Computed values

Formula	Symmetry	Theory	Result
Ni2La2GeP	P-6m2	r²SCAN	lightness (L*) 72; CIELAB a* 3; color parameter b* 3; colour coordinate C* (CIELAB) 4
Bi2AuBa4As2	C2/m	r2SCAN+rVV10	unscreened Drude plasma frequency ħω_p 1.73 eV; lowest unscreened intraband plasma energy over electric-field directions 0.25 eV; energy of the lowest plasmon mode 0.74 eV; onset of interband transitions 0.73 eV; width of the transparent window on the high-energy side of the plasmon 0.00 eV; solar absorptivity of the opaque material 61 %
Zn4RhY	F-43m	r2SCAN shifted to the HSE06 gap	α_direct at λ = 589 nm 82 per μm; maximum theoretical PV efficiency for a 0.5-micrometer-thick absorber (direct absorption only) 8.2 %
Li3AlMo2O14As2	P-1	r²SCAN	mh* (4° from b) 2.0 mₑ; hole effective mass at 9° from the normal to the bc plane 12 mₑ; effective hole mass along a direction tilted 11° from the c axis 23 mₑ
CaSiN2	Pbca	r2SCAN with spin–orbit coupling	spin-splitting energy ΔE (VB) 0.00 meV; linear-in-k valence-band spin-splitting parameter 0.00 eV Å; spin splitting ΔCB 0.00 meV; spin-splitting strength α in the conduction band 0.00 eV Å
C9H11BrN2O3	P-1	r2SCAN+rVV10	conduction-band density-of-states effective mass 10 mₑ; effective DOS Nc (T = 300 K) 7.9e+20 per cm³; gap to the next-higher conduction band 0.01 eV; hole effective mass 5.3 mₑ; valence-band density-of-states effective mass 5.0 mₑ; hole effective density of states (Nv) at 300 K 2.8e+20 per cm³
Na6O9S2	Fm-3m	r2SCAN with spin–orbit coupling	spin-splitting energy ΔE (VB) 0.00 meV; linear-in-k valence-band spin-splitting parameter 0.00 eV Å; spin splitting ΔCB 0.00 meV; spin-splitting strength α in the conduction band 0.00 eV Å
SnTl3Rb3O8	R-3m	r²SCAN	electric field gradient Vzz at Rb -12.1 ×10²¹ V/m²; EFG asymmetry (Rb) 0.35; absolute value of the nuclear quadrupole coupling constant of rubidium 39.1 MHz; highest-frequency Rb NQR line 20.0 MHz; electric field gradient Vzz at Tl 18.5 ×10²¹ V/m²; EFG asymmetry (Tl) 0.00
Ni3Sn4	R-3m	r²SCAN	ε″ (interband, 0.5 eV) 48; ε″ (interband, 0.75 eV) 26; ε″ (interband, 1 eV) 25; ε″ (interband, 1.25 eV) 17; ε″ (interband, 1.5 eV) 19; ε″ (interband, 2 eV) 22
Ga2CuBa8	C2/m	r²SCAN	formation energy per atom -0.15 eV/atom
Zn8PdNi2	C2/m	r²SCAN	mean net atomic charge of Ni from Bader analysis -0.31 e; mean net atomic charge of Pd from Bader analysis -0.67 e; mean net atomic charge of Zn from Bader analysis 0.16 e
La2ScGe2	Immm	r²SCAN	mean atoms-in-molecules (AIM) basin volume for La 26.2 Å³; mean atoms-in-molecules (AIM) basin volume for Sc 18.1 Å³; mean atoms-in-molecules (AIM) basin volume for Ge 31.1 Å³